DFT results

Calculations on S_O in ordered Hf0.5Zr0.5O2 (Pc, No. 7) (orthorhombic (polar), (001) planes occupied alternately by Hf and Zr, defect charge -1, O site with CN = 3, C1 local symmetry) with r2SCAN meta-GGA yield a mean distance from S to 2 Zr neighbours (for the defect's S) of 2.388 Å and a net spin moment of 1 μB.